Computed values

Formula  Symmetry  Case  Method  Remark  Result  measured
ordered Hf₀.₅Zr₀.₅Mo  P4/mmm  -  HSE06  -  ΔEf 0.18 eV per atom  -
hafnium indium nitride (Hf₃InN₄)  Pm3̄m  -  r2SCAN+SOC  -  ΔEf -1.26 eV per atom  -
TaW5  Cmmm  -  LDA  -  density of electronic states g(E) within roughly 0.2 eV on either side of the Fermi level 0.383 states/eV per atom  -
ordered MgS₀.₅Te₀.₅  I4̄2d  -  HSE06  doubtful: it includes the strain energy of another functional's geometry  ΔEf -1.26 eV per atom  -
C₂InSc₄Si  P6̄m2  -  HSE12s  -  density of electronic states g(E) within roughly 0.2 eV on either side of the Fermi level 0.226 states/eV per atom  -
ordered CsLi₂P₀.₅Sb₀.₅  Pmm2  -  MACE-MPA-0 (machine-learned potential)  -  Hill shear modulus 10.58 GPa; E_Hill 26.98 GPa; νH 0.275; longitudinal wave speed cL in a polycrystal 3.272 km/s; polycrystalline transverse sound velocity 1.823 km/s; elastic Debye temperature θD 196.5 K  -
cesium sodium selenide (CsNaSe)  P6̄m2  -  PET-OMAD-S (machine-learned potential)  -  lowest optical phonon frequency at Γ (imaginary shown as negative) 52.00 1/cm  -
lithium indium fluoride (Li₅InF₈)  I4̄m2  -  PBEsol  -  ΔEf -2.80 eV per atom  -
barium lutetium silver selenide (BaLuAgSe₃)  Cmcm  -  HSE06  -  computed energy gap 2.11 eV  -
titanium rhodium bismuth arsenide (Ti₂Rh₂BiAs)  P4̄m2  -  HSE06  -  elastic constant C13 127.4 GPa; elastic constant C33 226.9 GPa; elastic constant C44 60.30 GPa; νH 0.341; longitudinal wave speed cL in a polycrystal 5.141 km/s; polycrystalline transverse sound velocity 2.524 km/s  -
CsCdAs  C2/m  -  r2SCAN  -  volume per atom 36.8 A^3/atom  -
MoSSe  Cm  +2.25% biaxial strain in the (100) plane  r2SCAN+D3(BJ)  -  maximum distance from Se to its first-shell neighbors 2.547 angstrom; strain perpendicular to the (100) plane -1.270 %  -
Pb2Ge2STe3  R3m  -  PET-OMat-S (machine-learned potential)  -  volume per atom 30.1 A^3/atom  -
AsB₄P₂Sb  R3m  at 12 GPa  N12-SX  -  computed minimum direct band gap 2.695 eV  -
MgThN2  Pmmn  -  PET-OMat-S+D3(BJ) (machine-learned potential)  -  bulk modulus 97 GPa  -
BeHg2Zn2Se5  I-4m2  -  PBEsol  -  computed minimum direct band gap 0.388 eV  -
ordered Mg₀.₇₅Zn₀.₂₅Se  P4̄3m  at 10 GPa  PBEsol  -  lowest optical phonon frequency at Γ (imaginary shown as negative) 27.10 1/cm; mean electronic dielectric constant ε∞ 5.297; n∞ (orientational average) 2.301; birefringence (ne − no) 0.000  -
As₂In₇Sb₅  R3m  -  PET-MAD-S 1.6 (machine-learned potential)  -  ΔEf -0.26 eV per atom  -
ordered Cs₀.₅Rb₀.₅H  R3m  -  PBEsol  -  elastic constant C13 4.31 GPa; elastic constant C33 29.12 GPa; elastic constant C44 7.05 GPa; νH 0.233; longitudinal wave speed cL in a polycrystal 2.550 km/s; polycrystalline transverse sound velocity 1.505 km/s  -
ordered Zr₀.₅Ti₀.₅O₂Br₂  C2  -  r2SCAN+D3(BJ)  -  ρ 3.895 g/cm3; nearest-neighbor distance averaged over all atoms 2.047 angstrom; length of lattice vector a 6.611 angstrom; length of lattice vector b 10.53 angstrom; cell length c 6.794 angstrom; lattice parameter β (conventional cell) 109.5 °  -
Mg4IrCu  I422  at 10 GPa  HISS  -  lowest optical phonon frequency at Γ (imaginary shown as negative) 130.5 1/cm  -
α-Ga2O3  R-3c  +4.5% uniaxial strain along [1-100]  mBEEF  -  computed minimum direct band gap 3.180 eV  unstrained Ga2O3 (α (corundum), R-3c): smallest direct gap 5.3 eV
cesium platinum selenide (Cs₂Pt₃Se₄)  Fmmm  -  r2SCAN  -  volume per atom 29.9 A^3/atom  -
CaMgO₆WY  Cm  -  PBEsol  -  ΔEf -2.74 eV per atom  -